gaseous AlH2(NEtMe2) (name: (ethyldimethylamine)dihydridoaluminium) was studied in B2GP-PLYP-D3(BJ)//ωB97X-D3(BJ) (remark: not checked against measurements), where its VIE equals 5.95 eV, its adiabatic IE equals 4.98 eV, its adiabatic electron affinity equals 0.14 eV and its vertical photodetachment energy of the anion equals 0.65 eV.
Within LAK on r2SCAN geometries, a Ga atom (neighbours O at 1.89, 1.95, 1.98, 2.03 and 2.05 Å; nearest metal Ga at 3.02 Å; 1.79 Å from the defect) at an O vacancy (charge +1; the missing O was bonded to 1 In and 3 Ga; nearest metals Ga at 1.8 Å, Ga at 1.8 Å, Ga at 2.3 Å, In at 2.8 Å and Ga at 3.1 Å) in amorphous indium gallium oxide with an atomic In:Ga ratio of 1:2 (remark: a learned potential made the glass; this form is never the stable one in HSE06) is found to have a s-like net spin within the atom's PAW radius of 0.016 electrons, an atomic p spin population (PAW sphere) of 0.018 electrons and a d-orbital spin population in the atom's PAW sphere of 0.009 electrons.
The initial uptake of MoF6 with no inhibitor on bare Mo(110) versus amorphous HfO2 with 6.7 F per nm² (precursor at 10 Pa) was studied in transition-state theory on r2SCAN+rVV10 (no better than guessing on published processes) (remark: this method missed its lab check on sticking probabilities; first steps on ideal surfaces, not a film's selectivity; one patch of a glass that a learned potential made; the slab has a lower form; this approach missed its lab check on selectivity; uptake on Mo(110) may be too high), where its log10 of the uptake rate on Mo(110) over that on fluorinated HfO2 (250 °C) equals 0.0 and its log10 of the uptake rate on Mo(110) over that on fluorinated HfO2 (400 °C) equals 0.1.
Within RPBE ΔSCF on r2SCAN+rVV10 geometries, a C atom (bonded to 3 H and C; one of 2 alike) of gaseous isopropoxodimethylindium (InMe2(OiPr)) (isolated molecule) (remark: its lab check passed, but lacked some of these elements) is found to have a C 1s binding energy (referenced to the vacuum level, calibrated to one measured line) of 289.85 eV and a carbon 1s core-electron binding energy shift (ΔCEBE) from C bonded to 4 H in gaseous CH₄ of -0.99 eV.
BuOH adsorbed on β-Si3N4(0001) with 6.0 F and 6.0 NH per nm² (coverage 0.67 per nm², intact) was studied in r2SCAN+rVV10 (remark: not checked against measurements), where its E_ads (negative for stable adsorption) equals -0.66 eV.
Within rev-vdW-DF2, the Si-terminated (112) slab of tetragonal WSi₂ with B substituted at one Si site 4.4 Å below the surface (remark: this method missed its lab check on pure metals) is found to have an E_subst for B replacing Si, with μ(B) = E(BH₃, gas) − (3/2)E(H₂, gas) and μ(Si) = E(solid Si) per atom of 0.58 eV.
brookite TiO₂(111) (Pbca, free-standing slab, 4 cation layers) (clean slab, indexed to a 9.2 × 5.4 × 5.1 Å bulk cell) was studied in one-shot HSE06 on r2SCAN+rVV10 orbitals and geometries (remark: not checked against measurements; the k-mesh can miss a band edge), where its IP (average of both sides) equals 8.30 eV.
Within ωB97X-D3(BJ), gaseous MoCl5(SMe) (name: pentachloro(methanethiolato)molybdenum) is found to have a net atomic charge of molybdenum in the Hirshfeld scheme of 0.60 e, a least positive chlorine partial atomic charge (Hirshfeld) of -0.20 e, a Hirshfeld charge of the most positive chlorine atom of -0.11 e and a Hirshfeld charge on the methanethiolato ligand of 0.18 e.
An O atom (bonded to 3 In and 1 Zn; 3.79 Å from the defect) at an O vacancy (charge 0; the missing O was bonded to 3 In and 1 Zn; nearest metals In at 1.2 Å, Zn at 2.1 Å, In at 2.3 Å, In at 3.1 Å and In at 3.2 Å) in amorphous indium zinc oxide with an atomic In:Zn ratio of 1:2 was studied in HSE06 on r2SCAN geometries (remark: such values missed their lab check; a learned potential made the glass; the structure isn't a minimum in HSE06), where its NQCC C_Q for ¹⁷O equals 5.22 MHz.
Within r2SCAN on r2SCAN+rVV10 geometries, a C atom (in C6H18N3Si; bonded to 3 H and N; C-N 1.47 Å; one of 5 alike) of reacted SiH(NMe2)3 (split into C6H18N3Si (on Rh) and H (on Rh)) on bare Rh(111) (coverage 1.01 per nm²) (remark: other products may be lower) is found to have a ground-state Bader charge of C of 0.31 e, a C Bader charge (core-hole state, incl. hole charge) of -0.80 e, a core-hole-induced increase in the adsorbate's Bader electron count (overestimates CT) of 0.58 and a range of initial-state C 1s core-level shifts among like atoms (max − min) of 0.08 eV.
interstitial H in amorphous Ga2O3 (180-atom sample no. 3, Fermi level at the conduction band minimum, against ½H2) was studied in HSE06 (relaxed in HSE06) (remark: a learned potential made the glass; not checked against measurements; includes a lasting rearrangement of the glass), where its defect formation energy at the lowest-energy site (q = -1, OH beside two trapped electrons) equals 0.05 eV.
gaseous SiHBr2I⁻ (doublet, anion of: dibromoiodosilane) was studied in ωB97X-D3(BJ), where its Hirshfeld ρs(H) equals 0.02, its lowest integrated spin density on a single Br atom (Hirshfeld partitioning) equals 0.07, its maximum Hirshfeld spin population on a single Br atom equals 0.18 and its Hirshfeld ρs(I) equals 0.27.
Within CCSD(T)//ωB97X-D3(BJ), the gas-phase diatomic SnBr dissociating to Sn + Br (remark: not checked against measurements; an atom's spin-orbit lowering may be too small) is found to have a bond cleavage energy at 0 K of 3.28 eV.
Within PBEsol on HSE06 geometries, lanthanum substituting for hafnium (LaHf) in monoclinic hafnium oxide in P2₁/c, monoclinic (+1 charge state, S = 1, near-C1 symmetry) (remark: a lower, rearranged state exists) is found to have a total hafnium spin population of -0.04 electrons, a total lanthanum spin population of 0.05 electrons and a total oxygen spin population of 2.00 electrons.
Within r2SCAN, an In atom (bonded to 6 O at 2.08 to 2.45 Å) in amorphous InGaZnO4 (defect-free, quenched sample 7) (remark: such values missed their lab check, which had only other elements; a learned potential made the glass) is found to have an indium-115 quadrupolar coupling C_Q of 311 MHz and a ηQ of 0.28.
The reaction O-H* + MoCl5 → O-MoCl4* + HCl at a full inhibitor layer of 1,3-diisopropylimidazol-2-ylidene (bound by IiPr + H* → C9H17N2*; 0.7 per nm²) on amorphous SiO2 with 4.1 OH per nm² (1.45 nm² cell) was studied in r2SCAN+rVV10 (remark: not checked against measurements; an unconfirmed saddle; one patch of a glass that a learned potential made; the slab has a lower form), where its transition-state energy referenced to the reactants at infinite separation equals -0.39 eV, its Ea from the adsorbed state equals 1.91 eV and its shift of the transition-state energy by the inhibitor, inhibited less uninhibited surface, each at its best site equals 0.02 eV.
Within transition-state theory with Eckart tunneling on PBE0-D3(BJ)//ωB97X-D3(BJ), the gas-phase protolysis MoO2Cl2 + (CH3)2NNH2 → MoO2(CH3N(CH3)NH)Cl + HCl (remark: the same calculation in ωB97M-V missed its lab check on rates) is found to have a log10 k at 100 °C (high-pressure limit, k in cm³ molecule⁻¹ s⁻¹) of -16.5, a log10 k at 200 °C (high-pressure limit, k in cm³ molecule⁻¹ s⁻¹) of -16.3, a log10 k at 300 °C (high-pressure limit, k in cm³ molecule⁻¹ s⁻¹) of -16.1 and a log10 k at 400 °C (high-pressure limit, k in cm³ molecule⁻¹ s⁻¹) of -16.0.
Within r2SCAN, an O atom (neighbours Ga at 1.85 Å (which has 4 O), Ga at 1.88 Å (3 O), Zn at 2.18 Å (5 O); 2.71 Å from the defect) at an O vacancy (charge 0; the missing O was bonded to 3 Ga; nearest metals Ga at 1.5 Å, Ga at 1.9 Å, Ga at 2.5 Å, Ga at 3.1 Å and Ga at 3.5 Å) in amorphous Ga-Zn oxide (Ga:Zn = 5:1) (remark: such values missed their lab check; a learned potential made the glass; the sign means little, as η is near 1) is found to have a NQCC C_Q for ¹⁷O of 3.71 MHz and a ηQ of 0.96.
The reaction Sc(PMe3)* + PMe3(g) → Sc(PMe3)2* at a top Sc atom (originally bonded to 5 F) on ScF3(100) at its fivefold site (1.62 nm² cell) was studied in HSE06-D3(BJ)//r2SCAN+rVV10 (remark: not checked against measurements; a state may be metastable; includes a rearrangement of the surface), where its energy of reaction for ligand uptake equals 1.02 eV.
Within ωB97M-V//ωB97X-D3(BJ), the gas-phase dissociation TaF5(NMe3) → TaF4(NMe3) + F (remark: not checked against measurements) is found to have a bond cleavage energy at 0 K of 6.22 eV.
Within ωB97M-V//ωB97X-D3(BJ), gaseous RhFCl (name: chlorofluororhodium) is found to have a multiplicity of the electronic ground state of 4.
Within PBEsol, the band of the bend of OH bonded to three Zn (the higher in wavenumber of 2 such; 4 modes per cell) on ZnO(101̄0) (wurtzite, hydroxylated, terminal OH 3.0/nm², bridging OH 3.0/nm², H₂O 3.0/nm²) (cell area 1.3 nm²) (remark: not checked against measurements; rough, from few k-points) is found to have a sum of the two in-plane components of the infrared intensity per cell of 420 km/mol.
the reaction MoCp(CO)2* → MoCp(CO)* + CO* on Mo(110) was studied in rev-vdW-DF2, where its molybdenum-carbon distance in the activated complex (bond being broken) equals 2.69 angstrom, its TS imaginary mode frequency with a frozen slab (absolute value) equals 114 cm⁻¹, its Bader charge on the adsorbate in the transition state (net) equals -1.91 e and its ΔE_ZPE‡ for the forward reaction equals -0.02 eV.
Pca2_1 Hf₀.₅Zr₀.₅O₂:(Gd,Ce) with 6.25% Gd and 3.12% Ce on the cation sublattice and 1.56% charge-compensating V_O on the O sublattice (fully relaxed, single Zr₁₅Hf₁₄Gd₂CeO₆₃ SQS) was studied in HSE06 on r2SCAN+rVV10 geometries (remark: not checked against measurements; 4f levels left out), where its computed band gap Eg (counting any defect levels) equals 3.58 eV.